{"compound": "Ca₃Si₈P₁₄", "space_group": "P2₁/c", "system": "sulfur on the phosphorus site, Wyckoff position 4e at (0.41, 0.1, 0.29)", "method": "DD-RSH-CAM", "remark": "further charges may be stable", "(+1/−1) thermodynamic transition level above the valence band edge [eV]": 1.10, "(+1/−1) thermodynamic transition level below the conduction band edge [eV]": 0.46}
{"compound": "(100)-oriented Gd₄MgRh surface", "space_group": "F-43m", "system": "terminated by 2 Rh, with 2 Gd beneath", "method": "r2SCAN", "work function Φ [eV]": 3.26}